Simulation summary

| Compound | Symmetry | Theory | Remark | B/G ratio | P-wave velocity VP [km/s] | Speed of sound (transverse waves) [km/s] | Average sound velocity [km/s] | Debye temperature (ΘD) [K] | Amorphous limit of the lattice thermal conductivity [W/mK] |
|---|---|---|---|---|---|---|---|---|---|
| C9H20LiN3O2S | P-1, no. 2 | r2SCAN+rVV10 | - | 2.22 | 3.56 | 1.89 | 2.11 | 303 | 0.95 |
| Zr2Cu2Au | P4/mbm, no. 127 | r²SCAN | metallic, and in good metals electrons carry most of the heat | 2.40 | 4.79 | 2.48 | 2.78 | 321 | 0.82 |
| La2NiGa2 | C2/m | r²SCAN | metallic, and in good metals electrons carry most of the heat | 4.15 | 3.45 | 1.48 | 1.67 | 172 | 0.43 |
| Ga2V2O7 | C2/c, no. 15 | r2SCAN+U | - | 2.51 | 6.70 | 3.42 | 3.83 | 499 | 1.4 |
| LuCo4B4 | P42/nmc | r²SCAN | metallic, and in good metals electrons carry most of the heat | 2.09 | 6.68 | 3.61 | 4.03 | 568 | 1.7 |
| Ce2Ni5B4 | C2/m, no. 12 | r²SCAN | metallic, and in good metals electrons carry most of the heat | 2.11 | 5.55 | 2.99 | 3.34 | 432 | 1.2 |
| AgAuTe4 | P2/c, no. 13 | r2SCAN+rVV10 | - | 1.73 | 2.84 | 1.62 | 1.80 | 176 | 0.36 |
| YCu3Au2 | P6/mmm, no. 191 | r²SCAN | metallic, and in good metals electrons carry most of the heat | 2.79 | 4.15 | 2.05 | 2.30 | 267 | 0.70 |